Calculated properties

* K₄NiSe₄Zn (space group #12): LAK (remark: doubtful: it includes the strain energy of another functional's geometry) formation energy referenced to the Immm phases of K₂NiSe₂ and K₂ZnSe₂ 2.374 meV/atom